First-principles data

Crystal, Space group, System, Functional, Ionization energy [eV]
CdSbS2Br, C2/m, "(010) slab, 3.9 Å film", PBEsol, 6.27